## Ru(0001)-(1×1)-H with H in all fcc hollows, Hf atom (bonded to 4 N, and to 2 Ru of the surface) of intact adsorbed Hf(NMe2)4, surface coverage 0.99 nm⁻²
r2SCAN+rVV10 results
remark: partly dissociated, with a bond stretched by over 18%; a bond of the surface opens
distance from Hf to its nearest bonded N neighbour: 2.04 Å
maximum Hf–N bond length: 2.52 Å
smallest r(Hf–Ru) to a substrate atom: 3.09 Å
d$_{max}$(Hf–Ru) to the surface: 3.22 Å
height above the topmost non-hydrogen atom of the adsorbate-free surface: 2.9 Å

## (0001) face of beta-Si$_{3}$N$_{4}$ bearing 6.0 NH$_{2}$ and 6.0 NH species per square nanometre, Hf atom (in C9H17HfN2; bonded to 2 N and 5 C, and to N of the surface) of the adsorbed product of the step N-H* + HfCp(NMe2)3 → N-Hf(C5H5)(NMe2)2* + HNMe2, surface coverage 0.67 nm⁻²
r2SCAN+rVV10 results
remark: the product may have lower forms
distance from Hf to its nearest bonded N neighbour: 2.04 Å
maximum Hf–N bond length: 2.07 Å
distance from Hf to its nearest bonded C neighbour: 2.53 Å
maximum Hf–C bond length: 2.56 Å
length of the Hf-N bond to the substrate: 2.06 Å
height above the topmost non-hydrogen atom of the adsorbate-free surface: 2.1 Å

## clean ($\bar{1}$11)-oriented monoclinic ZrO$_{2}$ surface, Hf atom (in C9H24HfN3; bonded to 3 N, and to 3 O of the surface) of the adsorbed product of the step Hf(NEtMe)4 → Hf(NEtMe)3* + NEtMe*, surface coverage 0.75 nm⁻²
r2SCAN+rVV10 results
remark: the product may have lower forms
distance from Hf to its nearest bonded N neighbour: 2.04 Å
maximum Hf–N bond length: 2.23 Å
smallest r(Hf–O) to a substrate atom: 2.02 Å
d$_{max}$(Hf–O) to the surface: 2.44 Å
height above the topmost non-hydrogen atom of the adsorbate-free surface: 1.1 Å

## α-cristobalite SiO$_{2}$(101) surface with 4.9 single silanol groups per nm², Hf atom (in C6H20GeHfN3O3; bonded to 3 N and O, and to O of the surface) of the adsorbed product of the step Ge-O-H* + Hf(NMe2)4 → Ge-O-Hf(NMe2)3* + HNMe2 (earlier: GeCl4 binds at O-H and loses Cl as HCl, then H2O replaces the grafted group's Cl with OH, releasing HCl (three times)), surface coverage 0.61 nm⁻²
r2SCAN+rVV10 results
remark: the product may have lower forms
distance from Hf to its nearest bonded N neighbour: 2.03 Å
maximum Hf–N bond length: 2.09 Å
Hf-O bond distance: 2.03 Å
length of the Hf-O bond to the substrate: 2.38 Å
height above the topmost non-hydrogen atom of the adsorbate-free surface: 2.1 Å

## hydroxylated hexagonal La2O3(0001), with 10.0 OH per nm², Hf atom (in C6H18HfN3; bonded to 3 N, and to 3 O of the surface) of the adsorbed product of the step O-H* + Hf(NMe2)4 → O-Hf(NMe2)3* + HNMe2, coverage 0.83 per nm²
r2SCAN+rVV10 results
remark: one of several forms of this termination; the surface is metastable, as it has a lower form; the product may have lower forms
distance from Hf to its nearest bonded N neighbour: 2.09 Å
maximum Hf–N bond length: 2.17 Å
smallest r(Hf–O) to a substrate atom: 2.00 Å
d$_{max}$(Hf–O) to the surface: 2.41 Å
height above the topmost non-hydrogen atom of the adsorbate-free surface: 1.3 Å

## non-crystalline Al$_{2}$O$_{3}$ carrying 7.2 OH per nm² of surface, Hf atom (in C12H33HfN4; bonded to 4 N, and to O of the surface) of reacted Hf(NEtMe)4 (turned into C12H33HfN4 (with H from the slab, on O)), surface coverage 0.45 nm⁻²
r2SCAN+rVV10 results
remark: one small patch, and a learned potential made the glass; the surface is metastable, as it has a lower form; other products may be lower
distance from Hf to its nearest bonded N neighbour: 2.04 Å
maximum Hf–N bond length: 2.33 Å
length of the Hf-O bond to the substrate: 2.18 Å
height above the topmost non-hydrogen atom of the adsorbate-free surface: 1.6 Å

## hydroxylated anatase TiO$_{2}$(001) at a terminal OH coverage of 4.7 nm⁻², Hf atom (in C11H24HfN3; bonded to 3 N and 5 C, and to O of the surface) of reacted HfCp(NMe2)3 (turned into C11H24HfN3 (with H from the slab, on O)), surface coverage 0.78 nm⁻²
r2SCAN+rVV10 results
remark: the real surface's full reconstruction is left out; other products may be lower
distance from Hf to its nearest bonded N neighbour: 2.01 Å
maximum Hf–N bond length: 2.45 Å
distance from Hf to its nearest bonded C neighbour: 2.49 Å
maximum Hf–C bond length: 2.52 Å
length of the Hf-O bond to the substrate: 2.33 Å
height above the topmost non-hydrogen atom of the adsorbate-free surface: 2.5 Å

## non-crystalline HfO$_{2}$ carrying 6.7 OH per nm² of surface, Hf atom (in C8H25HfN4; bonded to 4 N, and to 2 O of the surface) of reacted Hf(NMe2)4 (turned into C8H25HfN4 (with H from the slab, on Hf and O)), surface coverage 0.84 nm⁻²
r2SCAN+rVV10 results
remark: one small patch, and a learned potential made the glass; other products may be lower
distance from Hf to its nearest bonded N neighbour: 2.07 Å
maximum Hf–N bond length: 2.36 Å
smallest r(Hf–O) to a substrate atom: 2.17 Å
d$_{max}$(Hf–O) to the surface: 2.23 Å
height above the topmost non-hydrogen atom of the adsorbate-free surface: 0.4 Å

## Mo(110) surface with a 1/2 ML (2×1) oxygen overlayer in threefold sites, Hf atom (in C6H18HfN3; bonded to 3 N, and to 2 O of the surface) of reacted Hf(NMe2)4 (split into C6H18HfN3 (on Mo and O) and C2H6N (on Mo)), surface coverage 0.89 nm⁻²
r2SCAN+rVV10 results
remark: other products may be lower
distance from Hf to its nearest bonded N neighbour: 2.04 Å
maximum Hf–N bond length: 2.17 Å
smallest r(Hf–O) to a substrate atom: 2.06 Å
d$_{max}$(Hf–O) to the surface: 2.19 Å
height above the topmost non-hydrogen atom of the adsorbate-free surface: 1.8 Å